First-principles data

With B2GP-PLYP-D3(BJ)//ωB97X-D3(BJ), we obtain for the electron-induced heterolysis Zn(SiH$_3$)$_2$ → Zn(SiH$_3$)⁺ + SiH$_3$⁻ in the gas phase (remark: not checked against measurements) a thermochemical reaction threshold ΔE(0 K) of 8.32 eV.
With PBE0-D3(BJ)//ωB97X-D3(BJ), we obtain for the gas-phase ion-pair formation e⁻ + Nb(NMe2)5 → Nb(NMe2)4⁺ + NMe2⁻ + e⁻ (remark: not checked against measurements) a thermochemical reaction threshold ΔE(0 K) of 6.44 eV.
Calculations on the reaction W(CO)$_5$(OH$_2$)(g) + e⁻ → W(CO)$_5$⁻(g) + H$_2$O(g) with B2GP-PLYP-D3(BJ)//ωB97X-D3(BJ) (remark: not checked against measurements) yield a thermochemical reaction threshold ΔE(0 K) of -1.19 eV.
With CCSD(T)//ωB97X-D3(BJ), we obtain for the gas-phase electron–GaHFCl collision process yielding the GaHCl⁺ fragment ion, a neutral F atom and 2 free electrons (remark: not checked against measurements) a thermochemical reaction threshold ΔE(0 K) of 13.05 eV.
Calculations on the reaction WCl$_5$(SH)(g) + e⁻ → WCl$_5$⁻(g) + SH(g) with r2SCAN-D4//ωB97X-D3(BJ) (remark: not checked against measurements) yield a thermochemical reaction threshold ΔE(0 K) of -1.52 eV.
Calculations on the gas-phase dissociative ionization e⁻ + Mo(iPrCp)2H → Mo(iPrCp)2 + H⁺ + 2 e⁻ with ωB97M-V//ωB97X-D3(BJ) (remark: not checked against measurements) yield a thermochemical reaction threshold ΔE(0 K) of 16.08 eV.
Calculations on the gas-phase ion-pair formation e⁻ + SeH(NEtMe) → Se(NEtMe)⁺ + H⁻ + e⁻ with ωB97M-V//ωB97X-D3(BJ) (remark: not checked against measurements) yield a thermochemical reaction threshold ΔE(0 K) of 9.57 eV.
Calculations on the gas-phase ion-pair formation e⁻ + Ru(EtCp)(CO)2 → Ru(EtCp)(CO)⁻ + CO⁺ + e⁻ with PBE0-D3(BJ)//ωB97X-D3(BJ) (remark: not checked against measurements) yield a thermochemical reaction threshold ΔE(0 K) of 15.24 eV.
With ωB97M-V//ωB97X-D3(BJ), we obtain for the gas-phase dissociative electron attachment e⁻ + NbF4(NHMe) → NbF3(NHMe)⁻ + F (remark: not checked against measurements) a thermochemical reaction threshold ΔE(0 K) of 4.30 eV.
With CCSD(T)//ωB97X-D3(BJ), we obtain for the reaction GeH$_3$(NCO)(g) + e⁻ → GeH$_3$(g) + NCO⁺(g) + 2e⁻ (remark: not checked against measurements) a thermochemical reaction threshold ΔE(0 K) of 15.88 eV.
With B2GP-PLYP-D3(BJ)//ωB97X-D3(BJ), we obtain for e + Zn(GeH$_3$)Cl → GeH$_3$ + ZnCl+ + 2e (dissociative ionization, gas phase) (remark: not checked against measurements) a thermochemical reaction threshold ΔE(0 K) of 11.90 eV.
With CCSD(T)//ωB97X-D3(BJ), we obtain for dissociative attachment of an electron to an isolated Se(OH) molecule yielding OH⁻ and atomic Se (remark: not checked against measurements) a thermochemical reaction threshold ΔE(0 K) of 0.99 eV.